DFT results

- triclinic YNi$_3$Cu$_9$ (P-1): DFT (r2SCAN) density of states within about 0.4 eV of the Fermi energy 0.501 states/eV per atom
- trigonal Ti$_2$NbRu$_6$Al$_3$ (P-3m1), neutral Nb-on-Ru antisite (next to 4 Al, 3 Nb and 1 Ti), 36 atoms/cell: r2SCAN+SOC density of states within about 0.4 eV of the Fermi energy 0.525 states/eV per atom